Within HSE06 hybrid DFT, interstitial O near the interface of HfO2/SiO2 on Si0.75Ge0.25(001) strained to Si (0.0 Å into the Si0.75Ge0.25 from interface 1, the upper (001) face of Si0.75Ge0.25 against SiO2, bonded to 2 Si at charge 0, bonded to 2 Si at charge -2, Fermi level at the VBM of Si0.75Ge0.25, against O2 molecules) (remark: one site in one model; the defect moves or rebonds away from this site; not converged with the cell's size; not checked against measurements) is found to have a ΔE_f, charge state 0 of -3.87 eV.

Within r²SCAN ΔSCF on r²SCAN+rVV10 geometries, a C atom (in C7H13N2Zr; bonded to 3 H and N; one of 2 alike) of the adsorbed product of the step N-Zr(C5H5)(NMe2)2* + NH3 → N-Zr(C5H5)(NH2)(NMe2)* + HNMe2 (earlier: ZrCp(NMe2)3 binds at N-H and loses NMe2 as HNMe2) on β-Si3N4(0001) with 6.0 NH2 and 6.0 NH per nm² (coverage 0.67 per nm²) (remark: not checked against measurements; the product may have lower forms) is found to have an initial-state part of the C 1s shift (relative to C bonded to 3 H and N in gaseous ZrCp(NMe2)3) of -0.36 eV.

Within HSE06 on r²SCAN geometries, an O atom (bonded to 3 In and 1 Ga at 1.95 to 2.20 Å) in amorphous InGaZnO_x (In/Ga/Zn molar ratio 10/1/1) (sample 6, generated by quenching, no defect introduced) (remark: such values missed their lab check; a learned potential made the glass) is found to have a nuclear quadrupole coupling constant C_Q of ¹⁷O of 3.56 MHz.

Within r²SCAN+rVV10, the removal of one surface atom as Al(g) on S/Al(100) with 3.1 S atoms nm⁻² adsorbed on the originally clean surface (A = 1.27 nm² per surface cell) (remark: not checked against measurements; a rebuilt layer, which a real surface needn't reach; an upper bound) is found to have a minimum removal energy over the sites sampled, any ligands coming from the surface of 4.20 eV.

An Al–N defect pair (Al(Y)–N(O)) in cubic yttrium sesquioxide (charge +2, spin 1/2, on the Y site with 6 O at a mean 2.28 Å, about C1 symmetry, nucleus: Y with 6 O at 2.19 to 2.54 Å, 3.47 Å from the atom with the most spin) was studied in DD-PBE0 on HSE06 geometries, where its Voronoi atomic spin population ρ equals 0.004 electrons.

A Sn–vacancy defect pair (Sn(Ge)–V(Si)) in zinc-blende Si0.5Ge0.5 (space group F-43m, no. 216) (chemically ordered alloy, most stable configuration at every charge state) was studied in HSE06 hybrid DFT (remark: not checked against measurements), where its formation enthalpy change ΔH_f of the defect (q = -2, E_F = E_VBM) at -1.5% hydrostatic volumetric strain equals -108 meV, its formation enthalpy change ΔH_f of the defect (q = -2, E_F = E_VBM) at +1.5% hydrostatic volumetric strain equals 94 meV, its change in defect formation energy at -2% biaxial strain in the (001) plane, most favorable orientation, charge state -2, Fermi level at the VBM equals -441 meV, its change in defect formation energy at +2% biaxial strain in the (001) plane, most favorable orientation, charge state -2, Fermi level at the VBM equals -236 meV, its formation energy at -1% strain under [110] uniaxial stress relative to the unstrained crystal, charge state -2, energetically most favourable orientation, Fermi level at the valence band maximum equals -276 meV and its formation energy at +1% strain under [110] uniaxial stress relative to the unstrained crystal, charge state -2, energetically most favourable orientation, Fermi level at the valence band maximum equals -124 meV.

Within r2SCAN meta-GGA, interstitial F in molybdenum hemicarbide (space group Pbcn, no. 60) (other low-energy F position, 6 Mo + 5 C coordination, distance to nearest ideal Mo site 1.87 Å) is found to have a nearest F–Mo separation of 2.21 angstrom and a nearest F–C separation of 2.44 angstrom.

Within r²SCAN+rVV10, single Al adatom on a freestanding 1T-SnS2 monolayer (remark: depends on the cell's size; the adatom has sunk in, nearly as a split interstitial; the same atoms are lower as another defect; not checked against measurements) is found to have an E_f(q = 0), μ_Al = μ(fcc Al) of 0.04 eV.

Within HSE06 hybrid DFT, Na hopping between interstitial positions in gallium(III) antimonide (path: the lowest for long-range travel, charge +1) (remark: not checked against measurements) is found to have a lowest principal value of the migration dipole tensor, P_saddle − ⟨P_ground⟩ with the ground state averaged over its orientations (positive when it dilates the lattice) of -2.1 eV, a middle principal value of the elastic dipole difference between the transition state and the orientational average of the ground state, positive for expansion of 4.2 eV and a ΔP_max, largest principal elastic dipole of the transition state after subtracting the orientation-averaged ground-state dipole (positive for dilatation of the crystal) of 4.2 eV.

the third intermediate in the aqueous cleavage of the Si-N bond of SiF3-N(CH3)2 (a cluster model of SiCN) by water (helped by H3PO4) (3 further explicit waters, etchant at 1 mol/L, associative path; at this point: adduct) was studied in B3LYP-D4/C-PCM, where its interatomic distance r(Si-N) for the bond to the departing group equals 1.943 angstrom, its length of the new Si-O bond equals 1.660 angstrom and its new bond–leaving group bond angle equals 89 deg.

CH3CH(CH3)NH on Al-terminated NiAl(100) was studied in rev-vdW-DF2 (remark: this method missed its lab check), where its formation energy referenced to gas-phase CH4, NH3 and H2 equals 0.12 eV.

Within RPBE//r²SCAN+rVV10, the reaction Cl* + H* → HCl(g) (recombinative desorption) at two bonded surface atoms (In-Cl and P-H) on otherwise clean 2×2-reconstructed InP(111)A (lateral cell area of 1.80 nm²) (remark: r2SCAN+rVV10 missed its lab check on barriers) is found to have an E_act of 1.16 eV, a backward barrier from the adsorbed products of 0.19 eV and a max(E_j − E_i) over all states i and later states j of the reaction path, including the desorbed state of 1.16 eV.

Within transition-state theory on r²SCAN+rVV10, the reaction Si-O + H2 → Si-H + H-O of one molecule with one Si-O bond in borosilicate glass with four B to 15 Si (modelled as Si30B8O72) (at one 1.63 Å bond picked as typical, with the attacked Si bonded to 4 O, and the leaving O to 2 Si at an angle of 126° to the bond) (remark: not checked against measurements; the glass is a bond-switching model; no tunnelling or back reaction) is found to have a log10 of the frequency factor in s⁻¹ at 25 °C, zero-point term included of 10.5, a log10 of the reaction rate constant k in s⁻¹ at 400 °C, starting from the molecular precursor state beside the bond of -9.6, a log10 of the reaction rate per bond in s⁻¹ at 400 °C, in equilibrium with the gas at 1 bar of -13.6, a log10 of the frequency factor in s⁻¹ at 400 °C, zero-point term included of 10.5, a log10 of the reaction rate constant k in s⁻¹ at 900 °C, starting from the molecular precursor state beside the bond of -1.2 and a log10 of the reaction rate per bond in s⁻¹ at 900 °C, in equilibrium with the gas at 1 bar of -5.0.

one W adatom on the Pt(111) surface biaxially compressed by 3% was studied in transition-state theory on r²SCAN+rVV10 (remark: not checked against measurements; the program warned about an electronic state; the prefactor is assumed, and may be tenfold off), where its adatom-surface atom exchange rate per path at 25 °C equals 5.5 s⁻¹, its adatom-surface atom exchange rate per path at 100 °C equals 1800 s⁻¹, its adatom-surface atom exchange rate per path at 250 °C equals 1.5e+06 s⁻¹ and its adatom-surface atom exchange rate per path at 400 °C equals 6.4e+07 s⁻¹.

An ordered monolayer of the carboxylic acid C12H24O3 (R-COOH → RCOO* + ½ H2, R = 11-hydroxyundecyl) on bare Ag(111) (4.63 molecules per nm², 1 per cell) was studied in optB88-vdW on rev-vdW-DF2 geometries (remark: not checked against measurements; noisy by about 0.05 eV), where its work function of the bare surface equals 4.80 eV.

A Cl atom (in Cl3Si; bonded to Si; Cl-Si 2.11 Å) of the adsorbed product of the step Si2Cl6 → SiCl3* + SiCl3* (SiCl3 = trichlorosilyl) on clean MgO(100) (0.71 nm⁻² coverage) was studied in HSE06 ΔSCF on r²SCAN+rVV10 geometries (remark: not checked against measurements; the product may have lower forms), where its Cl 2p3/2 XPS chemical shift referenced to the Cl atom bonded to Si in the free Si2Cl6 molecule equals -3.49 eV.

Within TASK, B on Si's site near the interface of SiO2 on Si(001) (0.6 Å into the Si from interface 1) (remark: one site in one model; the same calculation in HSE06 missed its lab check) is found to have an E_t − E_v (0/-1), Si of 0.42 eV.

Within ωB97M-V//ωB97X-D3(BJ), Sc(OH)Br2 + H2O → Sc(OH)2Br + HBr (gas-phase protonolysis) (remark: this method missed its lab check on transition metals' reaction enthalpies) is found to have a heat of reaction ΔH at 298 K of 33.2 kJ mol⁻¹, a Gibbs free energy of the products relative to the reactants at 100 °C and 1 bar of 31.8 kJ mol⁻¹, a Gibbs free energy of the products relative to the reactants at 200 °C and 1 bar of 30.9 kJ mol⁻¹, a Gibbs free energy of the products relative to the reactants at 300 °C and 1 bar of 29.8 kJ mol⁻¹ and a Gibbs free energy of the products relative to the reactants at 400 °C and 1 bar of 28.5 kJ mol⁻¹.

A Cl–N defect pair (Cl(O)–N(O)) in baddeleyite (zirconium(IV) oxide) (charge +1, spin 1/2, on the O site with 3 Zr at a mean 2.09 Å and the O site with 3 Zr at a mean 2.09 Å, about C1 symmetry, nucleus: O with 3 Zr at 2.10 to 2.13 Å, 2.72 Å from the atom with the most spin) was studied in HSE06 hybrid DFT (remark: this charge is never the stable one), where its p contribution to the site's PAW-sphere spin magnetisation equals 0.031 electrons.

Zn at the Ti position in dititanium nitride (space group P42/mnm, no. 136) was studied in PBEsol on r²SCAN geometries (remark: not checked against measurements), where its defect formation energy of dissolved Zn, chemical potentials fixed by bulk Zn and bulk Ti equals 3.22 eV.

HfO2:Sc (Pca2₁, 6.25% cation-site substitution, 1.56% of O sites vacant for charge balance) ((001) thin film, in-plane biaxial strain -1%, one Hf30Sc2O63 quasirandom supercell, homogeneous ferroelectric switching along the polar/spacer layer-exchange path) was studied in HSE06 on r²SCAN+rVV10 geometries (remark: not checked against measurements), where its ferroelectric switching barrier equals 66.7 meV per formula unit.

Within RPBE//rev-vdW-DF2, the reaction SiI3OC(CH3)(CHC(CH3)(O))* → acac* + SiI3* on Co/Si-terminated CoSi2(110) (acac: acetylacetonate) (remark: a lower path, on which other bonds change too, may exist) is found to have a transition-state energy relative to the gas-phase reactant of 0.79 eV.

the •Ga≡As3 defect near the Al2O3/In0.5Ga0.5As(110) interface (0.8 Å into the In0.5Ga0.5As from interface 2, the lower (110) face of In0.5Ga0.5As against Al2O3, total charge +1, reaction: Ga-H + H in a bond of the channel → bare Ga + H2) was studied in HSE06 + transition-state theory with a kT/h prefactor (remark: one path at one site in one model; the bonds that change differ from those named; not checked against measurements), where its log10 of the ZPE-corrected forward rate constant in s⁻¹ at 125 °C equals 2.5, its log10 of the ZPE-corrected forward rate constant in s⁻¹ at 400 °C equals 7.0, its log10 of the reverse-reaction rate per second with zero-point vibrational energy correction, 125 °C equals -1.2 and its log10 of the reverse-reaction rate per second with zero-point vibrational energy correction, 400 °C equals 4.8.

An ordered monolayer of the carboxylic acid C8H8O2 (R-COOH → RCOO* + ½ H2, R = benzyl) on pristine (0001) facet of Co (3.17 molecules per square nanometre, with 1 in the computational cell) was studied in BEEF-vdW on rev-vdW-DF2 geometries (remark: not checked against measurements), where its energy change per molecule on reaction of the gas with the uncoated surface (negative if energy is released) equals -0.98 eV and its work function of the bare surface equals 5.14 eV.

Mo at the Ti position in tetragonal strontium titanium trioxide (charge +1, spin 1/2, about C1 symmetry, nucleus: O with 1 Ti at 1.93 Å, 1 Mo at 2.00 Å and 2 Sr at 2.70 to 2.76 Å, 2.0 Å from the atom with the most spin) was studied in PBEsol on HSE06 geometries (remark: some of the distortion may be the host's own), where its ¹⁷O hyperfine coupling (A_xx + A_yy + A_zz)/3 equals 2.37 MHz, its anisotropic ¹⁷O hyperfine coupling constant b (A∥ = a + 2b) equals -3.82 MHz, its quadrupolar coupling constant χ of oxygen-17 equals -1.31 MHz and its Voronoi atomic spin population ρ equals 0.035 electrons.

Within rev-vdW-DF2, a single Mn adatom on monolayer WSe2 under 1.5% of biaxial tension (remark: the same calculation in r2SCAN+rVV10 missed its lab check on metal adatoms; a closer site of lower spin may have been missed) is found to have an E_ads (vs. isolated atom, negative = bound) of -0.478 eV.

An Al–Be defect pair (Al(C)–Be(C)) in diamond (carbon) (charge +1, spin 1, about C3v symmetry, nucleus: Al with 1 Be at 1.94 Å and 6 C at 1.96 to 2.14 Å, part of the defect, 1.96 Å from the atom with the most spin) was studied in r²SCAN on HSE06 geometries (remark: the isotropic part lacks core polarization), where its ²⁷Al isotropic hyperfine coupling constant equals -46.8 MHz and its ²⁷Al dipolar hyperfine coupling b (A_∥ = a_iso + 2b) equals -4.06 MHz.

Within HSE06 hybrid DFT, complex of one oxygen vacancy and 2 fluorine atoms near the m-HfO2(001)/a-SiO2 interface (at a depth of 0.5 Å in monoclinic HfO2 from interface 2) (remark: one site in one model) is found to have a total spin moment in charge state 0 of 0.00 μB.

CH3CO adsorbate on Al/Cu-terminated η2-CuAl(001) slab (axes b < c < a) was studied in optB88-vdW//rev-vdW-DF2 (remark: the same calculation in rev-vdW-DF2 missed its lab check), where its formation energy referenced to gas-phase CH4, H2O and H2 equals 1.09 eV.

The ligand transfer F* + SiBr4 → Br* + SiFBr3, which hands Br to a top Al atom (originally bonded to 3 O and 3 F) on fluorinated α-Al2O3 (0001) surface with an F coverage of 15.3 nm⁻² (A = 1.37 nm² per surface cell) was studied in r²SCAN+rVV10, where its ΔE_ZPE for the barrier measured from the adsorbed state equals -0.02 eV, its ZPE correction to E_TS (referenced to separated reactants) equals -0.01 eV and its zero-point energy correction to the pre-reaction adsorption energy equals 0.01 eV.

Within rev-vdW-DF2, a single H-for-W substitution in the uppermost atomic plane of W(100) (H against the vacancy wall, formation of the vacancy counted) (remark: this method missed its lab check on pure metals; metastable, as the impurity lies lower away from the site) is found to have an E_f(H_W) with μ_H = ½ E(H2, g) and μ_W from bulk W of -0.13 eV and a segregation energy E_seg with respect to the same type of site at a depth of 4.6 Å (negative if this site is favoured) of -3.53 eV.

A Sn–vacancy defect pair (Sn(Ga)–V(Ga)) in gallium mononitride (charge 0, spin 1, about Cs symmetry, nucleus: Ga with 4 N at 1.92 to 1.96 Å, 1.92 Å from the atom with the most spin, mean of 2 alike) was studied in DD-PBE0 on HSE06 geometries (remark: the isotropic part lacks core polarization), where its isotropic hyperfine parameter a(⁶⁹Ga) equals -49.5 MHz and its ⁶⁹Ga anisotropic hyperfine parameter b (A∥ = a + 2b) equals 0.42 MHz.